DFT results

| crystal | method | remark | reaction threshold energy from thermochemistry at 0 K [eV] |
|---|---|---|---|
| formation of the MoCl₄⁺/Br⁻ ion pair in electron collisions with free MoCl₄Br molecules | PBE0-D3(BJ)//ωB97X-D3(BJ) | not checked against measurements | 6.83 |
| gas-phase ion-pair formation e⁻ + HfCl3(NEtMe) → HfCl3⁻ + NEtMe⁺ (rearranged) + e⁻ | ωB97M-V//ωB97X-D3(BJ) | not checked against measurements | 8.07 |
| gas-phase dissociative ionization e⁻ + SiCl(OMe)2 → SiCl(OMe)⁺ + OCH3 + 2 e⁻ | r2SCAN-D4//ωB97X-D3(BJ) | not checked against measurements | 11.78 |
| gas-phase electron-impact dissociative ionization e + ZrI₃ → ZrI₂⁺ + I + 2e | PBE0-D3(BJ)//ωB97X-D3(BJ) | not checked against measurements; includes a large, rough spin-orbit shift | 10.70 |
| gas-phase dissociative ionization e⁻ + Ir(MeCp)(CO) → Ir(MeCp) + CO⁺ + 2 e⁻ | r2SCAN-D4//ωB97X-D3(BJ) | not checked against measurements; a ground state's spin is unsure | 17.19 |
| dissociative electron capture by gaseous ZnClI to give ZnCl⁻ and atomic iodine | B2GP-PLYP-D3(BJ)//ωB97X-D3(BJ) | not checked against measurements | 1.12 |
| gas-phase dipolar dissociation e⁻ + SnBr → Sn⁺ + Br⁻ + e⁻ | B2GP-PLYP-D3(BJ)//ωB97X-D3(BJ) | not checked against measurements | 7.21 |
| neutral loss of CO on electron ionization of gaseous Ni(CO)(PF₃) (products: Ni(PF₃)⁺ + CO + 2 e⁻) | PBE0-D3(BJ)//ωB97X-D3(BJ) | not checked against measurements | 9.01 |
| gas-phase dissociative ionization e⁻ + SH(OMe) → SH + OCH3⁺ (rearranged) + 2 e⁻ | B2GP-PLYP-D3(BJ)//ωB97X-D3(BJ) | not checked against measurements | 9.63 |
| gas-phase electron-impact dissociative ionization PtO₂ + e⁻ → O⁺ + PtO + 2e⁻ | ωB97M-V//ωB97X-D3(BJ) | not checked against measurements; unsure, as CCSD(T) disagrees | 18.12 |
| dissociation of an isolated WHF₄ molecule into WF₄ and H⁻ upon capture of a free electron | r2SCAN-D4//ωB97X-D3(BJ) | not checked against measurements | 1.75 |
| gas-phase dissociative electron attachment e⁻ + SbCl2(OEt) → SbCl(OEt)⁻ + Cl | r2SCAN-D4//ωB97X-D3(BJ) | not checked against measurements | 2.17 |
| gas-phase dissociative ionization e⁻ + TaF5(PMe3) → TaF4(PMe3) + F⁺ + 2 e⁻ | PBE0-D3(BJ)//ωB97X-D3(BJ) | not checked against measurements | 23.52 |
| dissociation of an isolated TiFCl₂ molecule into TiFCl and Cl⁻ upon capture of a free electron | r2SCAN-D4//ωB97X-D3(BJ) | not checked against measurements | 1.27 |
| the gas-phase dissociative ionization e⁻ + SiMe2(nPr) → SiMe2⁺ + nPr + 2 e⁻ | B2GP-PLYP-D3(BJ)//ωB97X-D3(BJ) | not checked against measurements | 10.17 |
| formation of the Nb(NH₂)⁺/O⁻ ion pair in electron collisions with free NbO(NH₂) molecules | B2GP-PLYP-D3(BJ)//ωB97X-D3(BJ) | not checked against measurements | 12.66 |
| formation of the SF⁺/Br⁻ ion pair in electron collisions with free SFBr molecules | CCSD(T)//ωB97X-D3(BJ) | not checked against measurements | 9.09 |
| gas-phase electron-impact dissociative ionization TaCl₃I + e⁻ → I⁺ + TaCl₃ + 2e⁻ | r2SCAN-D4//ωB97X-D3(BJ) | not checked against measurements; includes a large, rough spin-orbit shift; a ground state's spin is unsure | 13.38 |
| dissociation of an isolated HfHCl molecule into HfH and Cl⁻ upon capture of a free electron | CCSD(T)//ωB97X-D3(BJ) | not checked against measurements | 1.60 |
| the gas-phase dissociative ionization e⁻ + RuF5 → RuF4⁺ + F + 2 e⁻ | ωB97M-V//ωB97X-D3(BJ) | not checked against measurements; a ground state's spin is unsure | 14.06 |
| the gas-phase ion-pair formation e⁻ + Mo(NtBu)2(NMe2) → Mo(NtBu)2⁺ + NMe2⁻ + e⁻ | B2GP-PLYP-D3(BJ)//ωB97X-D3(BJ) | not checked against measurements; spin-contaminated | 9.83 |
| the gas-phase dissociative ionization e⁻ + SnMe3(OSiH3) → SnMe2(OSiH3) + CH3⁺ + 2 e⁻ | r2SCAN-D4//ωB97X-D3(BJ) | not checked against measurements | 12.81 |
| gas-phase dissociative ionization e⁻ + GeCl3(NHMe) → GeCl2(NHMe) + Cl⁺ + 2 e⁻ | PBE0-D3(BJ)//ωB97X-D3(BJ) | not checked against measurements | 16.72 |
| gas-phase dissociative ionization e⁻ + MoCl2(PMe3)2 → MoCl(PMe3)2⁺ + Cl + 2 e⁻ | B2GP-PLYP-D3(BJ)//ωB97X-D3(BJ) | not checked against measurements; a ground state's spin is unsure | 9.76 |